Compound  Space group  System  Method  IP [eV]
monoclinic ZrMo2O8  #15  (11-1) surface plane, top layer 2 O, then O, from the bulk band edges  HSE06  9.3
BiCr3(BO3)4  #155  (10-11) surface plane, top layer O, then O and Cr, from the bulk band edges  HSE06  7.2
Hf3O3N2  Cmcm  (010) surface, ending in 2 O over 2 Hf, from the bulk band edges  r2SCAN  6.4
AgBiP2S6  P-1  (01-1) surface, ending in S over S and 2 S, from the bulk band edges  r²SCAN+rVV10  6.0
ordered CuGa0.5Al0.5Te2  #121  (103) surface plane, top layer a half layer of Cu, then Te and Ga, from the bulk band edges  r²SCAN+rVV10  4.7
ordered Hg0.5Zn0.5S  #8  (010) surface plane, top layer HgZnS2, then HgZnS2, from the bulk band edges  r2SCAN  5.9
CuC2S2O6F6  P-1  (100) surface, ending in CS over OF, from the bulk band edges  r²SCAN+rVV10  6.6
Ba2V2O7  C2/m  (110) surface, ending in O over O and Ba, from the bulk band edges  r2SCAN  6.0
SrMg2Sb2  #164  (0001) surface plane, top layer Mg, then Sb, from the bulk band edges  HSE06  4.1
ordered Ga1.75Al0.25O3  #2  (001) surface plane, top layer O, then 2 Ga, O and O, from the bulk band edges  r2SCAN  7.5
TaMoO4  I41md  (100) surface, ending in O over TaMoO2, from the bulk band edges  r²SCAN+U  5.3
Sr3Sn2O7  #139  (001) surface plane, top layer O, then Sr, from the bulk band edges  r2SCAN  4.7
Cs3AlP2  #14  (001) surface plane, top layer Cs, then Cs, P, Cs, P, Cs, Cs and Al, from the bulk band edges  r²SCAN+rVV10  2.0
YSnF7  #14  (10-1) surface plane, top layer YF2, then 3 F, from the bulk band edges  r2SCAN  9.7
MnP4  #9  (110) surface plane, top layer a half layer of P, then P and P, from the bulk band edges  r2SCAN  5.2
Sr2AlMoO6  #139  (101) surface plane, top layer a half layer of Al, then SrO3, from the bulk band edges  r²SCAN+U  4.4
Sr3CaRhO6  #167  (10-11) surface plane, top layer Sr, then O, from the bulk band edges  r2SCAN  3.2
SrNb2O6  #12  (10-1) surface plane, top layer O, then O and Nb, from the bulk band edges  r2SCAN  7.4
Mn4OF6  #137  (100) surface plane, top layer 2 F, then 2 Mn, from the bulk band edges  r²SCAN+U  5.4
Sr3Nb2O8  R-3m  (0001) surface, ending in Sr over 3 O, from the bulk band edges  r2SCAN  4.5
WO3  #57  (100) surface plane, top layer a half layer of O, then W, from the bulk band edges  r2SCAN  8.0
C4H8K2N4NiO10  #14  (11-1) surface plane, top layer K (out of KHO), then O (out of CHON), a half layer of C2O2, H2O2, ON, KHO, C, CHN (out of CHON), HO (out of KHO) and HO, from the bulk band edges  r²SCAN+U+rVV10  4.8
Bi3InSn2Se8  #12  (20-1) surface plane, top layer a half layer of Bi, then Sn, from the bulk band edges  HSE06  4.8
NaBaPdH3  #194  (10-10) surface plane, top layer a half layer of Na, then 2 H, from the bulk band edges  HSE06  3.2